| formula | symmetry | theory | result |
|---|---|---|---|
| CaAu3Al7 | R-3c | DFT (r2SCAN) | ε2^inter(0.5 eV) 74; ε2^inter(0.75 eV) 40; ε2^inter(1 eV) 24; ε2^inter(1.25 eV) 21; ε2^inter(1.5 eV) 22; ε2^inter(2 eV) 29 |
| RbFeCl4 | Pnma | hybrid DFT (HSE06) | calculated band gap Eg 3.69 eV |